DFT (r2SCAN) gives Sc₂Se₃ (10-1) [C2/c, no. 15] (outermost layer Sc₂Se₃, subsurface Sc₂Se₃) an outward displacement of the outermost Sc atoms relative to the slab centre of -0.11 Å.

DFT (r2SCAN) predicts that the (010) surface of BaPb [Cmcm] (ending in Ba over Pb) has an outward displacement of the outermost Ba atoms relative to the slab centre of -0.08 Å.

r2SCAN+rVV10 gives the (010) surface of Mg4Te3S [Pmn21] (ending in Mg2Te2 over MgS) an outward displacement of the outermost Mg atoms relative to the slab centre of -0.55 Å and an outward displacement of the outermost Te atoms relative to the slab centre of 0.23 Å.

DFT (r2SCAN) predicts that the (10-12) surface of Sc2O2S [P63/mmc] (ending in Sc over O) has an outward displacement of the outermost Sc atoms relative to the slab centre of -0.34 Å.

DFT (r2SCAN) gives GeAs₄S₈ (100) [F-43m, no. 216] (outermost layer As₂S₄, subsurface Ge) an outward displacement of the outermost As atoms relative to the slab centre of -0.05 Å and an outward displacement of the outermost S atoms relative to the slab centre of 0.01 Å.

DFT (r2SCAN) gives α-SrAl₂O₄ (100) (outermost layer O, subsurface 2 O) an outward displacement of the outermost O atoms relative to the slab centre of -0.33 Å.

r2SCAN+rVV10 predicts that Sc₄SbTe₄ (001) [C2/m, no. 12] (outermost layer Te, subsurface Sc, Te and Sc) has an outward displacement of the outermost Te atoms relative to the slab centre of 0.06 Å.

r2SCAN+rVV10 predicts that Ba₂SnTe₂Se₂ (001) [P2₁/m, no. 11] (outermost layer Ba, subsurface Te) has an outward displacement of the outermost Ba atoms relative to the slab centre of -0.36 Å.

DFT (r2SCAN) predicts that the (110) surface of BaSi6ON8 [Imm2] (ending in half a plane of Ba over N) has an outward displacement of the outermost Ba atoms relative to the slab centre of -0.47 Å.

DFT (r2SCAN) gives BaYAgO₃ (011) [P2₁/m, no. 11] (outermost layer Ba, subsurface O and AgO) an outward displacement of the outermost Ba atoms relative to the slab centre of 0.14 Å.

DFT (r2SCAN) predicts that YbNi₂B₂C (112) [I4/mmm, no. 139] (outermost layer B, subsurface YbNi₂C) has an outward displacement of the outermost B atoms relative to the slab centre of -0.20 Å.

r2SCAN+rVV10 gives K₂NaInSb₂ (110) [Cmce, no. 64] (outermost layer K, subsurface Sb and Na) an outward displacement of the outermost K atoms relative to the slab centre of -0.08 Å.

DFT (r2SCAN) gives Ca₂V₂O₇ (100) [P-1, no. 2] (outermost layer O, subsurface O and O) an outward displacement of the outermost O atoms relative to the slab centre of -0.04 Å.

r2SCAN+rVV10 gives β-SnSe (010) (outermost layer Sn, subsurface Se) an outward displacement of the outermost Sn atoms relative to the slab centre of -0.01 Å.

DFT (r2SCAN) predicts that the (100) surface of CaCrO4 [I41/amd] (ending in O over CaCrO2) has an outward displacement of the outermost O atoms relative to the slab centre of -0.02 Å.

DFT (r2SCAN) predicts that half-Heusler YPdSb (100) [F-43m, no. 216] (outermost layer half a plane of Pd, subsurface YSb) has an outward displacement of the outermost Pd atoms relative to the slab centre of -0.44 Å.

r2SCAN+rVV10 gives Nd₂Te₅ (010) [Cmcm, no. 63] (outermost layer 2 Te, subsurface Nd and Te) an outward displacement of the outermost Te atoms relative to the slab centre of 0.01 Å.

r2SCAN+rVV10 gives Y₄InS₂ (100) [Cmcm, no. 63] (outermost layer Y₄InS₂, subsurface Y₄InS₂) an outward displacement of the outermost In atoms relative to the slab centre of -0.06 Å and an outward displacement of the outermost S atoms relative to the slab centre of 0.06 Å.

DFT (r2SCAN) gives Na₅Al₃F₁₄ (100) [P4/mnc, no. 128] (outermost layer 2 Na, subsurface half a plane of F and 2 F) an outward displacement of the outermost Na atoms relative to the slab centre of -0.29 Å.

r2SCAN+rVV10 predicts that Sr₃Te₂Se (10-11) [P-3m1, no. 164] (outermost layer half a plane of Sr, subsurface Te, Sr and Se) has an outward displacement of the outermost Sr atoms relative to the slab centre of -0.09 Å.

DFT (r2SCAN) predicts that K₂Zn₃(SeO₃)₄ (100) [C2/c, no. 15] (outermost layer K, subsurface Se) has an outward displacement of the outermost K atoms relative to the slab centre of -0.41 Å.

DFT (r2SCAN) gives the (10-10) surface of Ti2InC [P63/mmc] (ending in In (out of Ti2In) over 2 Ti (out of Ti2In) and 2 C) an outward displacement of the outermost In atoms relative to the slab centre of -0.01 Å.

DFT (r2SCAN) gives Fe₄AgAl₅ (101) [P4/mmm, no. 123] (outermost layer Fe, subsurface Al) an outward displacement of the outermost Fe atoms relative to the slab centre of 0.05 Å.

r2SCAN+U predicts that NiAl₂O₄ (110) [P4₁22, no. 91] (outermost layer half a plane of Al, subsurface Ni₂Al₂O₆) has an outward displacement of the outermost Al atoms relative to the slab centre of -1.20 Å.